We ran B3LYP-D4/C-PCM on the third transition state in the aqueous cleavage of the Si-N bond of Si(NH2)F2-NH2 (a cluster model of silicon nitride) by water (helped by H3PO4) (3 further explicit waters, etchant at 1 mol/L, associative path; at this point: Si-O forms) and found that its Si-N distance (bond to the leaving group) is 1.878 Å, its magnitude of the imaginary frequency is 103 cm-1, its Si-O distance (forming bond) is 2.748 Å and its angle between the forming bond and the bond to the leaving group is 96 degrees.
When gaseous Mo(CO)(CNMe) (name: carbonyl(methyl isocyanide)molybdenum) is calculated with B2GP-PLYP-D3(BJ)//ωB97X-D3(BJ) (remark: a ground state's spin is unsure), the electronic energy of the quintet relative to the triplet is 0.53 eV.
When the aqueous equilibrium [VO(OH)3] + C2H4O2 ⇌ [VO(C2H3O2)(OH)2(H2O)] (ligand, in any protonation state: acetate) is calculated with ωB97M-V/SMD//B3LYP-D4 with 12 explicit outer waters plus a DLPNO-CCSD(T) correction found without them (remark: not checked against measurements, and ωB97M-V/SMD's mean absolute error on binding constants is 1.8 log units; a large T1 diagnostic), the log10 of the equilibrium constant at 25 °C is 0.3.
We ran PBE0-D3(BJ)/SMD//B3LYP-D4 with no outer waters on the aqueous conversion of [CaCl(H2O)6]⁺ (pentagonal bipyramidal, singlet) to [CaCl(H2O)5]⁺ (octahedral, singlet) (mass-balanced with liquid-phase water) (remark: not checked against measurements) and found that its standard Gibbs energy change at 25 °C is -7.9 kJ/mol.